Calculations on LuLiAs in P4/nmm with GGA-PBE yield a cell volume per atom of 18.8 Å³/atom. Calculations on PbSrP2Se6 in P21 with r2SCAN+rVV10 yield a cell volume per atom of 26.4 Å³/atom. Calculations on CdNa2GeO4 in Pc with r²SCAN yield a cell volume per atom of 14.6 Å³/atom. Calculations on RbCdInSb2 in I-4m2 with HSEsol yield a cell volume per atom of 32.9 Å³/atom.